Simulation summary

intermetallic Pb2Cd (I4/mmm) was studied in DFT-PBE, where its mean carrier speed at the Fermi energy equals 10.50 10⁵ m/s.
hafnium molybdenum nitride (HfMoN2) (P-3m1) was studied in DFT (r2SCAN), where its mean carrier speed at the Fermi energy equals 4.031 10⁵ m/s.
Within AM05, Fe2AsBr (R-3m) (in the unit cell of Fe2PBr) is found to have a mean carrier speed at the Fermi energy of 1.399 10⁵ m/s and a maximum local spin moment of 1.050 μB.
intermetallic In3Sn (C2/m) was studied in DFT-PBEsol, where its mean carrier speed at the Fermi energy equals 10.39 10⁵ m/s.
Heusler FeCo2Ge (Fm-3m) (at 7.5 GPa) was studied in DFT (LDA), where its mean carrier speed at the Fermi energy equals 2.363 10⁵ m/s and its maximum local spin moment equals 2.692 μB.
Fe3Si (Pm-3m) was studied in DFT-PBEsol, where its mean carrier speed at the Fermi energy equals 2.342 10⁵ m/s and its maximum local spin moment equals 2.095 μB. Measurements on Fe3Si (DO3, Fm-3m) find an ordered moment of 2.23 μB (for Fe, D site, 8 nearest Fe neighbours, neutron diffraction).
HfWSiC (Pmmm) was studied in DFT-PBEsol (remark: doubtful), where its mean carrier speed at the Fermi energy equals 5.031 10⁵ m/s.
cobalt monoaluminide (P63/mmc) was studied in WC (remark: doubtful), where its mean carrier speed at the Fermi energy equals 3.044 10⁵ m/s.